Computed values

Formula	System	Theory	Remark	Mean length of the stretching bonds [Å]	Cartesian force constant between the bond's two atoms (along the bond) [eV/Å²]
(101) surface of α-cristobalite SiO2 with 4.9 Q³ silanols/nm²	band of the Si-O stretch of OH bonded to Hf and Si (one mode per cell) at the reacting site after the step Hf-O-H* + InMe3 → Hf-O-InMe2* + CH4 (earlier: HfCl4 binds at O-H and loses Cl as HCl, then H2O replaces the grafted group's Cl with OH, releasing HCl (three times)), cell area 1.6 nm²	r²SCAN+rVV10	the product may have lower forms	1.664	20.2